Calculated properties

We ran DLPNO-CCSD(T)/CBS//B3LYP-D4 plus ωB97M-V/SMD solvation on the aqueous oxidation of the Si-Si bond of SiF3-SiH2F (a cluster model of silicon) by H2O2 (3 further explicit waters, etchant at 1 mol/L, an alternative to the lowest path found, multistep oxidation) (remark: this method missed its lab check) and found that its ΔG‡(25 °C, largest rise from reactants or any earlier minimum) is 46.6 kJ mol⁻¹.